Calculated properties

Calculations on orthorhombic LaTiO3 (Pnma) with r2SCAN+U yield a theoretical density of 6.18 g/cc and a ΔE vs. competing phases of -69 meV atom⁻¹.